Computed values

3R-WS₂, two-dimensional crystal, 1L by DFT-LDA -> direction-averaged hole mass mh (harmonic mean) 0.664 m₀
Sc3In2GaN6 (R3) by DFT (PBEsol) (remark: doubtful) -> direction-averaged hole mass mh (harmonic mean) 1.943 m₀
WSeTe (No. 164), two-dimensional crystal, number of layers: 3 by GLLB-SC -> direction-averaged hole mass mh (harmonic mean) 0.800 m₀
Sb₃Ga₃Se₆Te₂S, two-dimensional crystal by DFT (PBEsol) (remark: doubtful: the gap is so narrow that the bands may be inverted) -> direction-averaged hole mass mh (harmonic mean) 0.344 m₀
InTe (No. 194) by DFT-LDA (remark: doubtful: the gap is so narrow that the bands may be inverted) -> direction-averaged hole mass mh (harmonic mean) 0.072 m₀ [measured: InTe (tetragonal, I4/mcm): hole mass 0.26 m_e]
SrCdSbF (No. 129) by GLLB-SC -> direction-averaged hole mass mh (harmonic mean) 0.424 m₀
PbHgTe2 (R3m) by optB86b-vdW -> direction-averaged hole mass mh (harmonic mean) 0.410 m₀
Cs3Sn2PbI9 (P-3m1) by r2SCAN meta-GGA -> direction-averaged hole mass mh (harmonic mean) 0.077 m₀
Ga₂TeSe (No. 186), two-dimensional crystal, number of layers: 3 by DFT-LDA -> direction-averaged hole mass mh (harmonic mean) 1.448 m₀
TiGe₂O₆ (No. 5) by DFT (PBE) (remark: doubtful) -> direction-averaged hole mass mh (harmonic mean) 4.610 m₀
GaAl5As5P (Pm) by DFT (PBE) -> direction-averaged hole mass mh (harmonic mean) 0.352 m₀, mixing energy relative to GaAl₅As₆ and GaAl₅P₆ in the Pmm2 structure 1.804 meV per atom
Sc₂AlGaO₆ (No. 146) by DFT (PBE) (remark: doubtful) -> direction-averaged hole mass mh (harmonic mean) 1.075 m₀
Cu₂InGaO₄ (No. 164) by DFT (PBEsol) (remark: doubtful) -> direction-averaged hole mass mh (harmonic mean) 2.918 m₀
SrCa3O4 (R-3m) by DFT (PBEsol) -> direction-averaged hole mass mh (harmonic mean) 0.823 m₀, Voigt–Reuss–Hill shear modulus 72.81 GPa, Hill-averaged Young's modulus 178.6 GPa, elastic tensor component C11 202.2 GPa, elastic tensor component C12 60.88 GPa
SnPtS₂Se₂ (No. 12) by rev-vdW-DF2 (remark: doubtful: the gap is so narrow that the bands may be inverted) -> direction-averaged hole mass mh (harmonic mean) 0.364 m₀
In₄TeSeS₂ (No. 8), two-dimensional crystal, 1L by PBE+D3(BJ) -> direction-averaged hole mass mh (harmonic mean) 0.266 m₀
Al₄PAs₃ (No. 38) by DFT-LDA -> direction-averaged hole mass mh (harmonic mean) 0.260 m₀, Voigt–Reuss–Hill shear modulus 44.41 GPa, Hill-averaged Young's modulus 111.9 GPa, largest normal-mode wavenumber at the simulation cell's Brillouin-zone center 407.8 cm^-1, isotropic Poisson ratio (VRH) 0.260, empirically estimated Vickers hardness 6.705 GPa
β-GaSe (P63/mmc), sheet, 3 layers by PBE+D3(BJ) -> direction-averaged hole mass mh (harmonic mean) 2.203 m₀
ZnCdSi2O6 (Cm) by DFT (PBEsol) (remark: doubtful) -> direction-averaged hole mass mh (harmonic mean) 0.878 m₀
CsKH₂F₄ (No. 97) by DFT (PBEsol) -> direction-averaged hole mass mh (harmonic mean) 2.914 m₀
Al₂TeSe (No. 187) by PBE+D3(BJ) -> direction-averaged hole mass mh (harmonic mean) 0.330 m₀, Voigt–Reuss–Hill shear modulus 17.04 GPa, Hill-averaged Young's modulus 42.53 GPa, elastic tensor component C11 80.41 GPa, elastic tensor component C12 21.08 GPa, elastic tensor component C13 9.69 GPa
FeOCl-type HfNCl, two-dimensional crystal, 1L by GLLB-SC -> direction-averaged hole mass mh (harmonic mean) 0.405 m₀
SnMgO₂ (No. 39) by GLLB-SC (remark: doubtful) -> direction-averaged hole mass mh (harmonic mean) 1.466 m₀
ZnHfO₂F₂ (No. 8) by DFT (PBE) (remark: doubtful) -> direction-averaged hole mass mh (harmonic mean) 3.107 m₀
Mg₈SiGe₃ (No. 221) by WC -> direction-averaged hole mass mh (harmonic mean) 0.177 m₀, Voigt–Reuss–Hill shear modulus 46.27 GPa, Hill-averaged Young's modulus 108.8 GPa, largest normal-mode wavenumber at the simulation cell's Brillouin-zone center 346.4 cm^-1, mixing energy relative to Mg₂Ge and Mg₂Si in the Fm3̄m structure 0.056 meV per atom, isotropic Poisson ratio (VRH) 0.176
NaAgAu₂F₈ (No. 97) by DFT-LDA (remark: doubtful) -> direction-averaged hole mass mh (harmonic mean) 5.933 m₀
Na₂BiNbO₆ (No. 225) by revTPSS (remark: doubtful) -> direction-averaged hole mass mh (harmonic mean) 1.549 m₀
SnAl₂GeO₆ (No. 146) by DFT (PBE) -> direction-averaged hole mass mh (harmonic mean) 1.696 m₀
Sb₂Sn₂O₇ (No. 227) by LAK -> direction-averaged hole mass mh (harmonic mean) 2.680 m₀
Li₃NbTe₄ (No. 215) by TPSS -> direction-averaged hole mass mh (harmonic mean) 1.248 m₀
Hf2TiVO8 (Cm) by DFT (PBE) (remark: doubtful) -> direction-averaged hole mass mh (harmonic mean) 6.767 m₀
Ga₈Se₅Te₂S, two-dimensional crystal by r2SCAN meta-GGA (remark: doubtful) -> direction-averaged hole mass mh (harmonic mean) 2.055 m₀